Pt₂Cu₅Ni intermetallic (space group I4/mmm), (100)-plane biaxial strain: -2%
functional: PET-OMAD-S (machine-learned potential)
ΔE vs. the undeformed cell: 9.173 meV per atom
average in-plane stress (σ_xx + σ_yy)/2 (tensile > 0): -6.061 GPa

BaSrGa intermetallic (space group F-43m)
functional: hybrid DFT (HSE06)
elastic tensor component C44: 6.31 GPa
Hill-averaged Poisson ratio: 0.282
aggregate compressional wave velocity V_P: 2.887 km s⁻¹
v_t (polycrystal): 1.591 km s⁻¹
Debye temperature from elastic constants: 150.5 K

ScHf₂N₂ (scandium hafnium nitride) (space group Immm)
functional: DFT-LDA
DOS near E_F (about ±0.2 eV): 0.501 states/eV per atom

Ag₂CuSbS₄ (space group I-4)
functional: PET-OMAD-S (machine-learned potential)
minimum optical phonon frequency ω_min at the Γ point (imaginary modes negative): 32.15 cm-1
average κ_L at 300 K: 0.947 W m-1 K-1
κ_ph(300 K) perpendicular to the c axis: 0.967 W m-1 K-1
c-axis component of the lattice thermal conductivity tensor at 300 K: 0.908 W m-1 K-1
isotopically pure lattice thermal conductivity κ_pure at 300 K, averaged over x, y and z: 0.949 W m-1 K-1

LiNO₃ (lithium nitrate) (space group R32)
functional: vdW-DF-cx
minimum optical phonon frequency ω_min at the Γ point (imaginary modes negative): 105.3 cm-1

As (arsenic) (space group R-3m)
functional: rVV10
frequency of the highest optical mode at Γ in the computed cell: 316.5 cm-1

BaSrCdB₂O₆ (space group Cm)
functional: DFT (r2SCAN)
average electron effective mass: 0.46 m₀

B5Bi2As2Sb (space group R3m), +2% biaxial strain in the (0001) plane
functional: r2SCAN+SOC
ΔE vs. the undeformed cell: 10.66 meV per atom
average in-plane stress (σ_xx + σ_yy)/2 (tensile > 0): 4.719 GPa

ZnWF6 (space group P312)
functional: DFT (PBEsol)
elastic tensor component C44: 37.48 GPa
Hill-averaged Poisson ratio: 0.317
aggregate compressional wave velocity V_P: 3.825 km s⁻¹
v_t (polycrystal): 1.981 km s⁻¹
Debye temperature from elastic constants: 284.2 K

Co₄Zn intermetallic (space group I4/m), at 8 GPa
functional: DFT (r2SCAN)
minimum optical phonon frequency ω_min at the Γ point (imaginary modes negative): 201.9 cm-1

BaIn2Sb (space group P4mm)
functional: PET-OMat-S (machine-learned potential)
modulus of rigidity (Hill average): 13.76 GPa
modulus of elasticity (Hill average): 34.27 GPa
elastic tensor component C11: 44.77 GPa
elastic tensor component C12: 21.92 GPa
elastic tensor component C13: 15.35 GPa
elastic tensor component C33: 22.93 GPa

HfTiCu intermetallic (space group I4mm), -3% [100] uniaxial strain
functional: DFT (PBEsol)
calculated band gap: 0.00 eV

PdPbF₆ (palladium lead fluoride) (space group R-3m)
functional: hybrid DFT (HSE06)
calculated smallest direct gap: 3.585 eV
harmonic mean of the directional hole effective masses: 2.041 m₀

Mg₂YSi₂ (magnesium yttrium silicide) (space group P4/mmm), (001)-plane biaxial strain: +1.6%
functional: hybrid DFT (HSE06)
remark: without LO-TO splitting
highest optical phonon frequency at Γ: 480 cm-1

FeNi₇ intermetallic (space group Fm-3m)
functional: OFR2
net spin moment: 0.91 μB per atom

3R-TaSe2 (space group R3m), at 2 GPa
functional: r2SCAN+rVV10
DOS near E_F (about ±0.2 eV): 0.754 states/eV per atom
average v_F: 2.818 10⁵ m/s

Cd₃ZnSeTe₃ (space group Pmm2)
functional: Stillinger-Weber (force field)
average volume per atom: 30.9 Å³ per atom

YGaO₂S (space group P4mm)
functional: vdW-DF3-opt2
average volume per atom: 15.5 Å³ per atom

Zn₂SiGeSb₄ (space group I-4)
functional: PET-MAD-S 1.6 (machine-learned potential)
formation energy: -0.04 eV per atom

TiRh4Al3 (space group P4/mmm)
functional: N12
calculated band gap: 0.00 eV

β-krypton difluoride (space group P4₂/mnm)
functional: DD-PBE0
calculated band gap: 7.26 eV

Cd₂ZnSeTe₂ (space group Imm2)
functional: DFT (r2SCAN)
harmonic mean of the directional hole effective masses: 0.222 m₀

B₇P₂As₃Sb₂ (space group R3m)
functional: DFT-LDA
remark: doubtful: it includes the strain energy of another functional's geometry
formation energy: 0.07 eV per atom

Au₅Sn₂ intermetallic (space group P4/mmm)
functional: DFT (PBEsol)
calculated band gap: 0.00 eV